At the AM05 level, AgCa2CuF2S2 (space group #115) shows an atomic volume of 15.7 Å³/atom.
According to DFT-LDA, Ag3Al3Co2 (space group #123) has an atomic volume of 13.6 Å³/atom.